According to HSE06 hybrid DFT, an N vacancy near the interface of SiO2 on the polar faces of Al0.25Ga0.75N (0.7 Å into the Al0.25Ga0.75N from interface 2, the N face, (000-1), of Al0.25Ga0.75N against SiO2, at a site bonded to 1 Al + 2 Ga + 1 Si, Fermi level at the VBM of Al0.25Ga0.75N, against N2 molecules) (remark: one site in one model; the defect moves or rebonds away from this site; includes a wider rearrangement of the stack; not checked against measurements) has a formation energy (charge +3) of -2.95 eV.